Calculated properties

We ran r2SCAN+U on monoclinic CdGaWO₅ in C2/c and found that its nearest-neighbour bond length d(Ga–O) is 1.82 Å, its nearest-neighbour bond length d(W–O) is 1.91 Å and its nearest-neighbour bond length d(Cd–O) is 2.20 Å.
We ran r2SCAN+rVV10 on Cs2Co2PdSe4 in Fmmm and found that its nearest-neighbour bond length d(Co–Se) is 2.36 Å, its nearest-neighbour bond length d(Pd–Se) is 2.47 Å and its nearest-neighbour bond length d(Cs–Se) is 3.58 Å.
We ran r2SCAN on Hf3Zr3CrBi2 in P-62m and found that its nearest-neighbour bond length d(Zr–Cr) is 2.67 Å, its nearest-neighbour bond length d(Hf–Cr) is 3.04 Å and its nearest-neighbour bond length d(Zr–Bi) is 3.04 Å.
We ran r2SCAN on Ca2MgO3 in Immm and found that its nearest-neighbour bond length d(Mg–O) is 2.19 Å and its nearest-neighbour bond length d(Ca–O) is 2.29 Å.
When tetragonal CdWSbO₆ in P4₂nm is calculated with r2SCAN+U, the nearest-neighbour bond length d(W–O) is 1.92 Å, the nearest-neighbour bond length d(Sb–O) is 1.95 Å and the nearest-neighbour bond length d(Cd–O) is 2.17 Å.
We ran r2SCAN+rVV10 on orthorhombic C₇H₆NNaO₃S₂ in P2₁2₁2₁ and found that its nearest-neighbour bond length d(Na–O) is 2.32 Å.
When tetragonal La₂ZrPd₉ in P4/mmm is calculated with r2SCAN, the Pd–Pd nearest-neighbor distance is 2.80 Å, the nearest-neighbour bond length d(Zr–Pd) is 2.80 Å and the nearest-neighbour bond length d(La–Pd) is 2.92 Å.
We ran r2SCAN on rhombohedral Ra₄SrH₁₀ in R3̄m and found that its nearest-neighbour bond length d(Sr–H) is 2.51 Å and its nearest-neighbour bond length d(Ra–H) is 2.80 Å.
We ran r2SCAN on triclinic Bi₆Cr₅Se₁₆ in P1̄ and found that its nearest-neighbour bond length d(Cr–Se) is 2.49 Å and its nearest-neighbour bond length d(Bi–Se) is 2.76 Å.
When monoclinic PuNb₂O₈ in C2/m is calculated with r2SCAN+U, the nearest-neighbour bond length d(Pu–O) is 1.75 Å and the nearest-neighbour bond length d(Nb–O) is 1.83 Å.
When monoclinic Tl₄Ni₇(PO₄)₆ in Cm is calculated with r2SCAN+U, the nearest-neighbour bond length d(P–O) is 1.50 Å, the nearest-neighbour bond length d(Ni–O) is 2.01 Å and the nearest-neighbour bond length d(Tl–O) is 2.65 Å.
We ran r2SCAN on Zr2Pd4Cu3 in C2/m and found that its Cu–Cu nearest-neighbor distance is 2.56 Å, its nearest-neighbour bond length d(Pd–Cu) is 2.67 Å and its nearest-neighbour bond length d(Zr–Cu) is 2.74 Å.
When rhombohedral FrNdSe₂ in R3̄m is calculated with r2SCAN+rVV10, the nearest-neighbour bond length d(Nd–Se) is 2.98 Å and the nearest-neighbour bond length d(Fr–Se) is 3.66 Å.
When Nb5Ru in P4/mmm is calculated with r2SCAN, the nearest-neighbour bond length d(Nb–Ru) is 2.78 Å and the Nb–Nb nearest-neighbor distance is 2.83 Å.
We ran r2SCAN on orthorhombic Nb₂Al₃ in Fdd2 and found that its Al–Al nearest-neighbor distance is 2.61 Å and its nearest-neighbour bond length d(Nb–Al) is 2.71 Å.
We ran r2SCAN on monoclinic copper molybdate (CuMoO₄) in P2₁/c and found that its nearest-neighbour bond length d(Mo–O) is 1.71 Å and its nearest-neighbour bond length d(Cu–O) is 1.88 Å.